[HSE06 hybrid DFT] wurtzite AlN [P63mc], B on Al's site next to Y on Al's site, in its lowest form at each charge (remark: it may have changed its form; not checked against measurements): ε(+1/0) − E_VBM at -2% biaxial (001) strain = 0.937 eV
[HSE06 hybrid DFT] monoclinic HfO2 [P21/c], Sc on Hf's site next to interstitial H, in its lowest form at each charge (remark: the pair may not be bound; it may have changed its form; not checked against measurements): ε(0/-2) − E_VBM at -2% biaxial (001) strain = 4.448 eV